r2SCAN predicts that the (Zn_{Si}–F_{i}) defect complex in Si (charge +1, C1 symmetry, atom: the defect's F, with 1 Si and 1 Zn as neighbours) (remark: a nearby empty level may soften the modes too much) has an on-site force constant along the stiffest axis (all other atoms fixed) of 27.7 eV/Å², an intermediate principal value of the onsite force-constant tensor Φii (all other atoms clamped) of 1.09 eV/Å² and a lowest eigenvalue of the single-atom Hessian (all other atoms frozen) of 0.70 eV/Å².
r2SCAN gives S_{O} in monoclinic HfO2 (charge 0, at a 3-fold site of O, C1 symmetry, atom: the defect's S, with 3 Hf and 5 O as neighbours) an on-site force constant along the stiffest axis (all other atoms fixed) of 32.1 eV/Å², an intermediate principal value of the onsite force-constant tensor Φii (all other atoms clamped) of 12.8 eV/Å² and a lowest eigenvalue of the single-atom Hessian (all other atoms frozen) of 6.46 eV/Å².
r2SCAN predicts that the (C_{Al}–F_{O}) defect complex in α-Al2O3 (charge 0, C1 symmetry, atom: the defect's C, with 3 O and 1 Al as neighbours) has an on-site force constant along the stiffest axis (all other atoms fixed) of 34.0 eV/Å², an intermediate principal value of the onsite force-constant tensor Φii (all other atoms clamped) of 23.5 eV/Å² and a lowest eigenvalue of the single-atom Hessian (all other atoms frozen) of 21.4 eV/Å².
r2SCAN predicts that the (N_{O}–F_{i}) defect complex in α-quartz O2Si [No. 154] (charge 0, C1 symmetry, atom: the defect's N, with 1 F and 2 Si as neighbours) has an on-site force constant along the stiffest axis (all other atoms fixed) of 54.9 eV/Å², an intermediate principal value of the onsite force-constant tensor Φii (all other atoms clamped) of 31.7 eV/Å² and a lowest eigenvalue of the single-atom Hessian (all other atoms frozen) of 4.08 eV/Å².